Q: What does rev-vdW-DF2//r2SCAN+rVV10 give for the etch step (*Ge)2(*GeH)GeF + HF(g) + NH3(g) → (*Ge)(*GeH)GeF2 + *GeH + NH3(g) (HF breaking the Ge-Ge back bond, with NH3 as the proton's relay) on Ge(100)-(2×1), with one H on each dimer atom (1.28 nm² cell) (remark: not checked against measurements)?
A: The coadsorption energy E_coads of both reactant molecules (negative = bound) is -1.19 eV, the reaction energy from separated reactants to separated products is 0.09 eV, the reaction energy from separated reactants to adsorbed products is -0.23 eV and the energy required to desorb the volatile reaction product is 0.31 eV.

Q: What does r2SCAN+rVV10 give for the reaction N-Hf(NEtMe)3* + NH3 + NH3 → N-Hf(NH2)(NEtMe)2* + HNEtMe + NH3 (co-reactant's ligand exchange; following N-H* + Hf(NEtMe)4 → N-Hf(NEtMe)3* + HNEtMe; the grafted Hf is bonded to one NH and one NH2 of the surface) on (0001) surface of β-Si3N4 covered by 6.0 NH2 and 6.0 NH per nm² (1.50 nm² simulation cell) (remark: not checked against measurements)?
A: The coadsorption energy of the two molecules prior to reaction (negative when bound) is -0.93 eV, the reaction energy from separated reactants to separated products is 0.31 eV, the reaction energy from separated reactants to separated products, best site found is -0.13 eV, the reaction energy from separated reactants to adsorbed products, before desorption is -0.49 eV and the total E_des of the two product gases is 0.80 eV.

Task: estimate the r2SCAN+rVV10 result for the etch step (*Si)2(*SiH)Si(OH) + H2O(g) + H2O(g) → (*Si)2Si(OH)2 + *SiH2 + H2O(g) (H2O breaking the Si-Si dimer bond, with a second H2O as the proton's relay) on Si(100)-(2×1) surface with every surface dimer terminated by one H per atom (in-plane supercell area: 1.18 nm2) (remark: not checked against measurements).
Answer: coadsorption energy of the two molecules before reaction (negative = bound) -0.91 eV, reaction energy from the separated reactants to the separated products -1.10 eV, reaction energy from the separated reactants to the adsorbed products, before desorption -1.37 eV and desorption energy of the gaseous reaction product 0.27 eV

Task: estimate the rev-vdW-DF2//r2SCAN+rVV10 result for the etch step (*O)2Si(OH)2 + H2O(g) + NH3(g) → (*O)Si(OH)3 + *OH + NH3(g) (H2O breaking the Si-O back bond, with NH3 as the proton's relay; once the site has reacted with 1 H2O) on noncrystalline SiO2 surface with 4.1 OH per 100 Å² (Si site with initial Si-O bond lengths of 1.61, 1.63, 1.63 and 1.63 Å, cleavage of the 1.63 Å bond, 1.45 nm² surface cell) (remark: not checked against measurements; one patch of a glass that a learned potential made; one site of one small amorphous model; the surface is metastable, as it has a lower form).
Answer: coadsorption energy E_coads of both reactant molecules (negative = bound) -1.57 eV, reaction energy from separated reactants to separated products -0.21 eV, ΔE_rxn (separated reactants → separated products, best site found) -0.39 eV, reaction energy from separated reactants to adsorbed products -0.77 eV and energy required to desorb the volatile reaction product 0.56 eV

Task: estimate the HSE06-D3(BJ)//r2SCAN+rVV10 result for the etch step (*Ge)(*GeH)(*Si)Si(OH) + H2O(g) + H2O(g) → (*Ge)(*Si)Si(OH)2 + *GeH2 + H2O(g) (H2O breaking the Si-Ge dimer bond, with a second H2O as the proton's relay) on Si0.5Ge0.5(100), with OH on each dimer's Si and H on its Ge, on alternate sides of the row (at the Si that starts bonded to O at 1.66, Si at 2.36, Ge at 2.40 and Ge at 2.46 Å, whose 2.46 Å bond breaks, 1.22 nm² cell) (remark: not checked against measurements; one random arrangement of the alloy).
Answer: coadsorption energy E_coads of both reactant molecules (negative = bound) -1.20 eV, reaction energy from separated reactants to separated products -0.94 eV, reaction energy from separated reactants to adsorbed products -1.55 eV and energy required to desorb the volatile reaction product 0.61 eV

Task: estimate the ωB97M-V//r2SCAN+rVV10 result for the etch step *Hf + *OH + HF(g) + H2O(g) → *Hf-F + H2O(g) + H2O(g) (HF turning OH into H2O, with H2O as the proton's relay) on a-HfO2, surface OH number density = 6.7 per nm² (in-plane supercell area: 1.19 nm2) (remark: not checked against measurements; one patch of a glass that a learned potential made).
Answer: coadsorption energy of the two molecules before reaction (negative = bound) -1.60 eV, reaction energy from the separated reactants to the separated products -0.54 eV, overall reaction energy at the most favorable site found, separated reactants to separated products -0.73 eV and reaction energy from the separated reactants to the adsorbed products, before desorption -1.68 eV

Task: estimate the RPBE//r2SCAN+rVV10 result for the etch step *Al + *OH + HF(g) + NH3(g) → *Al-F + H2O(g) + NH3(g) (HF turning OH into H2O, with NH3 as the proton's relay) on hydroxylated α-Al2O3(0001), with 15.3 bridging OH per nm² (1.37 nm² cell) (remark: not checked against measurements).
Answer: coadsorption energy of the two molecules before reaction (negative = bound) -0.65 eV and overall reaction energy at the most favorable site found, separated reactants to separated products -0.83 eV

Q: What does ωB97M-V//r2SCAN+rVV10 give for the etch step *Sr + *OH + HF(g) + H2O(g) → *Sr-F + H2O(g) + H2O(g) (HF turning OH into H2O, with H2O as the proton's relay, with its F going to Sr) on hydroxylated tetragonal SrTiO3(001), SrO-ended, with 3.3 OH that bridge two Sr and 3.3 lattice OH per nm² (in-plane supercell area: 1.21 nm2) (remark: not checked against measurements; the surface is metastable, as it has a lower form)?
A: The coadsorption energy of the two molecules before reaction (negative = bound) is -1.53 eV, the reaction energy from the separated reactants to the separated products is -0.79 eV, the reaction energy from the separated reactants to the adsorbed products, before desorption is -2.39 eV and the co-desorption energy of the two gaseous products is 1.61 eV.

Q: What does HSE06-D3(BJ)//r2SCAN+rVV10 give for the etch step *Al + *OH + HF(g) + H2O(g) → *Al-F + H2O(g) + H2O(g) (HF turning OH into H2O, with H2O as the proton's relay) on slab of AlN(0001) with H2O on one quarter of the topmost Al atoms and OH on all the others (lateral cell size: 1.00 nm²) (remark: not checked against measurements; the polar slab has an unscreened field; the surface is metastable, as it has a lower form)?
A: The coadsorption energy E_coads of both reactant molecules (negative = bound) is -1.03 eV and the ΔE_rxn (separated reactants → separated products, best site found) is -0.47 eV.